Simulation summary

Task: estimate the PBEsol result for Al3Ga3PSb5 [P3m1] (remark: doubtful: it includes the strain energy of another functional's geometry).
Answer: energy of formation -0.12 eV per atom

Q: What does PET-OMat-S (machine-learned potential) give for B8MnV [P2/m]?
A: The bulk modulus is 248 GPa.